Q: What does rev-vdW-DF2 give for TlInBiH (P3m1)?
A: The mean atomic volume is 26.5 Å³ per atom.